Computed values

## clean Mo(110) vs. a-Si3N4, σ(NH2) = 4.3 nm⁻², σ(NH) = 4.3 nm⁻², initial uptake of MoO2Cl2 after the inhibitor CF3COOH (100 Pa; a layer with a one-molecule gap in each cell wherever it stays), precursor at 10 Pa
transition-state theory on r2SCAN+rVV10 (no better than guessing on published processes) results
remark: this method missed its lab check on sticking probabilities; first steps on ideal surfaces, not a film's selectivity; one patch of a glass that a learned potential made; the limits are for a further step that takes 1 s or no time; the slab has a lower form; this approach missed its lab check on selectivity; uptake on Mo(110) is rough; uptake on Si3N4 may be too high
lower limit of log10 r_uptake(Mo(110)) − log10 r_uptake(Si3N4) at 400 °C: 2.1
upper limit of the log10 uptake-rate ratio Mo(110)/Si3N4 at 400 °C: 5.9